{"compound": "TaSe2", "space_group": "P6_3/mmc", "system": "selenium-site chlorine (Cl_Se), 1 in 16", "method": "optB88-vdW", "remark": "doubtful: it includes the strain energy of another functional's geometry", "energy of substitution [eV]": -1.08}
{"compound": "ZrTiTaN3", "space_group": "P3m1", "system": "tantalum-site tungsten (W_Ta), 1 in 4", "method": "DFT-LDA", "remark": "doubtful: it includes the strain energy of another functional's geometry", "energy of substitution [eV]": 1.87}
{"compound": "BaCaNb2O6", "space_group": "P4mm", "system": "calcium-site strontium (Sr_Ca), 1 in 4", "method": "PET-MAD-S 1.6 (machine-learned potential)", "energy of substitution [eV]": -0.61}
{"compound": "InGa2AsSb2", "space_group": "P3m1", "system": "antimony-site tellurium (Te_Sb) (next to 1 Ga and 3 In), 1 in 8", "method": "PET-OMat-S (machine-learned potential)", "energy of substitution [eV]": -0.47}